First-principles data

Crystal	Space group	Theory	ΔH_f [eV atom⁻¹]
Cs2VF6	Cmcm	r2SCAN meta-GGA	-3.24
cubic GeV4S8	F-43m	r2SCAN meta-GGA	-1.04